Simulation summary

K2AlF6, (10-10) film, about 10 Å thick (on the ordered crystal's own axes), with Cs for the outermost K / DFT-PBEsol / mean nearest-neighbour (NN) spacing 2.029 Å / distance between the outermost atomic planes 8.567 Å / minimum distance d_min from a substitution site to any atom in the rest of the slab 2.860 Å
Mo3VSe4Te4 (space group P3m1), S substituting for Te (site 4 of 4), 8.33% S / HISS / theoretical largest energy gap near the Fermi level 0.412 eV / theoretical gap between the highest occupied and lowest unoccupied levels 0.412 eV / M_tot per cell 3 μB / largest atomic spin magnetic moment 1.461 μB
trigonal KRhSe2(10-10) surface (space group P-3m1, #164), 9.9 Å thin film / hybrid DFT (HSE06) / valence band maximum below the vacuum level 4.63 eV
orthorhombic Ca2PtO4 (space group Pbam, #55), F substitutional on O (F_{O}) (next to 2 Pt), 1 in every 16 substituted / DFT (r2SCAN) / substitution energy E_sub -0.67 eV
BiSb3S3Te3 (space group Pm), sheet, 2 layers / DFT (LDA) (remark: doubtful) / E_vac − E_CBM 4.78 eV
InAlO2 (space group R-3m), neutral In vacancy, 28-atom cell / hybrid DFT (HSE06) (remark: doubtful) / M_tot per cell 0.500 μB / largest atomic spin magnetic moment 0.041 μB
SrAg5In, (100)-oriented film, t ≈ 7 Å, outermost Ag atoms replaced with Li / DFT-PBEsol / mean nearest-neighbour (NN) spacing 2.785 Å / distance between the outermost atomic planes 6.560 Å / minimum distance d_min from a substitution site to any atom in the rest of the slab 2.721 Å
hexagonal TiMo2TaS8 (space group P-6m2, #187), Fe substitutional on Mo (Fe_{Mo}), 1 in every 6 substituted / r2SCAN+rVV10 (remark: doubtful) / M_tot per cell 0.645 μB
orthorhombic NbCuSn (space group Pnma, #62) / optPBE-vdW / N(E) within ~0.4 eV of EF 0.339 states/eV per atom
ε-Au3In / optB88-vdW / N(E) within ~0.2 eV of EF 0.312 states/eV per atom
BaTa2O6 (space group C2/m), Mo substituting for Ta, 1 in 12 / DD-RSH-CAM / theoretical largest energy gap near the Fermi level 4.349 eV / theoretical gap between the highest occupied and lowest unoccupied levels 4.349 eV / M_tot per cell 1 μB / largest atomic spin magnetic moment 0.871 μB [measured: undoped BaTa2O6 (orthorhombic): band gap 4.1 eV]
rhombohedral Ti3AlC (space group R-3m, #166), Ni substitutional on Al (Ni_{Al}), 1 in every 7 substituted / hybrid DFT (HSE06) / substitution energy E_sub 0.81 eV
spinel Ge3N4, Be substitutional on Ge (Be_{Ge}) (6-fold site), 1 in every 12 substituted / DFT-PBEsol / substitution energy E_sub 0.89 eV
monoclinic RuOsTe2Se2 (space group C2, #5) / TPSS (remark: doubtful: it includes the strain energy of another functional's geometry) / ΔEf -0.14 eV per atom
orthorhombic ScAl4As3Se3 (space group Pmm2, #25) / DFT-PBEsol / speed of sound (longitudinal, polycrystalline) 4.080 km s⁻¹ / transverse sound velocity vt of the polycrystalline aggregate 1.989 km s⁻¹ / θD from elastic constants 227.4 K
monoclinic HfNbS2Te2 (space group P2/m, #10), 2D slab, 1 ML / r2SCAN+D3(BJ) / mean nearest-neighbour (NN) spacing 2.609 Å / distance between the outermost atomic planes 3.830 Å / unit cell dimension a 3.586 Å / length of lattice vector b 6.344 Å